DFT results

ZnAs2 [P21/c]
functional: DFT-r2SCAN
mean longitudinal polar phonon: 22 meV